r2SCAN+rVV10 on rescaled r2SCAN geometries run on niobium disilicide [P6_222, no. 180], boron at an interstitial site (B_i), p(B2H6) = p(H2) = 1 bar, assuming no compound formation (remark: not checked against measurements) finished: base-10 logarithm of the solid solubility of boron at 100 °C in atoms per matrix atom = -5.8